Simulation summary

compound  space group  functional  remark  magnetic moment [μB/atom]
RhOSe  Iba2  r2SCAN+rVV10  the magnetic order is undecided  0.09
BaNi$_{3}$Se$_{4}$  Cm  r2SCAN  -  0.00
CdTe  P$\bar{3}$m1  r2SCAN+rVV10  -  0.00
B$_{3}$C$_{3}$N$_{2}$  P$\bar{4}$m2  r2SCAN  -  0.00